DFT results

ωB97M-V//ωB97X-D3(BJ) predicts that the gas-phase dissociation ZnEt(NHMe)⁻ → ZnEt + NHMe⁻ (remark: not checked against measurements; the ion is at best metastable) has a dissociation energy at 0 K of 2.40 eV.
ωB97M-V//ωB97X-D3(BJ) gives the gas-phase dissociation SnMe(NH2)2⁻ → SnMe(NH2)⁻ + NH2 (remark: not checked against measurements) a dissociation energy at 0 K of 3.10 eV.
ωB97M-V//ωB97X-D3(BJ) gives the gas-phase dissociation ZrCl2(OMe)2⁺ → ZrCl(OMe)2⁺ + Cl (remark: not checked against measurements) a dissociation energy at 0 K of 1.59 eV.
ωB97M-V//ωB97X-D3(BJ) gives gas-phase NH$_{2}$ elimination from SnH$_{2}$(NH$_{2}$)⁻ yielding SnH$_{2}$⁻ (remark: not checked against measurements) a dissociation energy at 0 K of 2.71 eV.
ωB97M-V//ωB97X-D3(BJ) predicts that the gas-phase dissociation Hf(OEt)2⁺ → Hf(OEt)⁺ + OEt (remark: not checked against measurements; a structure keeps a stray imaginary mode) has a dissociation energy at 0 K of 4.91 eV.
ωB97M-V//ωB97X-D3(BJ) gives the gas-phase dissociation MoO2Cl2(OH2)⁺ → MoO2Cl2⁺ + H2O (remark: not checked against measurements) a dissociation energy at 0 K of 1.60 eV.
ωB97M-V//ωB97X-D3(BJ) gives the gas-phase dissociation ZnEt(tBu)⁺ → Zn(tBu) + C2H5⁺ (remark: not checked against measurements) a dissociation energy at 0 K of 3.09 eV.
ωB97M-V//ωB97X-D3(BJ) gives gas-phase SiCl$_{3}$ elimination from Co(SiCl$_{3}$)(CO)⁻ yielding Co(CO)⁻ (remark: not checked against measurements; spin-contaminated) a dissociation energy at 0 K of 4.53 eV.
ωB97M-V//ωB97X-D3(BJ) gives gas-phase cleavage of the Co⁺–F bond in CoF⁺ to give Co⁺ and F (remark: not checked against measurements) a dissociation energy at 0 K of 3.41 eV.
ωB97M-V//ωB97X-D3(BJ) gives the gas-phase dissociation Hf(NMe2)(OEt)⁺ → Hf(NMe2)⁺ + OEt (remark: not checked against measurements; a structure keeps a stray imaginary mode) a dissociation energy at 0 K of 5.00 eV.
ωB97M-V//ωB97X-D3(BJ) gives the gas-phase dissociation PCl2(NEt2)⁺ → PCl2 + NEt2⁺ (rearranged) (remark: not checked against measurements; the ion is at best metastable) a dissociation energy at 0 K of -0.23 eV.
ωB97M-V//ωB97X-D3(BJ) predicts that the breakup of free MoCl$_{2}$(NH$_{2}$)⁺ into the NH$_{2}$⁺ fragment ion and its neutral partner MoCl$_{2}$ (remark: not checked against measurements) has a dissociation energy at 0 K of 6.40 eV.
ωB97M-V//ωB97X-D3(BJ) predicts that the gas-phase dissociation MoCpMe(CO)3⁺ → MoCp(CO)3 + CH3⁺ (remark: not checked against measurements) has a dissociation energy at 0 K of 4.46 eV.
ωB97M-V//ωB97X-D3(BJ) predicts that the gas-phase dissociation SnMe2I⁺ → SnMeI⁺ + CH3 (remark: not checked against measurements) has a dissociation energy at 0 K of 2.87 eV.
ωB97M-V//ωB97X-D3(BJ) predicts that the gas-phase F-loss channel [BHFCl]⁺ → [BHCl]⁺ + F (remark: not checked against measurements) has a dissociation energy at 0 K of 2.79 eV.
ωB97M-V//ωB97X-D3(BJ) predicts that the gas-phase dissociation HfCl3(OiPr)⁻ → HfCl2(OiPr)⁻ + Cl (remark: not checked against measurements) has a dissociation energy at 0 K of 5.00 eV.
ωB97M-V//ωB97X-D3(BJ) gives the gas-phase dissociation NiCl2(OMe2)⁺ → NiCl(OMe2)⁺ + Cl (remark: not checked against measurements; a ground state's spin is unsure; spin-contaminated) a dissociation energy at 0 K of 1.21 eV.
ωB97M-V//ωB97X-D3(BJ) gives the gas-phase O-loss channel [WO$_{2}$F$_{2}$]⁺ → [WOF$_{2}$]⁺ + O (remark: not checked against measurements) a dissociation energy at 0 K of 4.27 eV.
ωB97M-V//ωB97X-D3(BJ) gives the gas-phase dissociation MoO(OEt)⁺ → MoO⁺ + OEt (remark: not checked against measurements; a ground state's spin is unsure; a structure keeps a stray imaginary mode) a dissociation energy at 0 K of 4.47 eV.
ωB97M-V//ωB97X-D3(BJ) gives the gas-phase dissociation GaOF⁺ → GaO + F⁺ (remark: not checked against measurements) a dissociation energy at 0 K of 11.52 eV.
ωB97M-V//ωB97X-D3(BJ) predicts that the gas-phase fragmentation of SnCl$_{4}$⁺ to Cl⁺ and neutral SnCl$_{3}$ (remark: not checked against measurements) has a dissociation energy at 0 K of 5.28 eV.
ωB97M-V//ωB97X-D3(BJ) predicts that the gas-phase dissociation ZnH(OH)⁻ → Zn(OH) + H⁻ (remark: not checked against measurements; the ion is at best metastable) has a dissociation energy at 0 K of 2.54 eV.
ωB97M-V//ωB97X-D3(BJ) gives the gas-phase dissociation Ru(EtCp)Me⁻ → Ru(EtCp)⁻ + CH3 (remark: not checked against measurements; a ground state's spin is unsure) a dissociation energy at 0 K of 2.97 eV.
ωB97M-V//ωB97X-D3(BJ) gives the gas-phase dissociation FeBr2(CO)⁺ → FeBr(CO) + Br⁺ (remark: not checked against measurements) a dissociation energy at 0 K of 5.30 eV.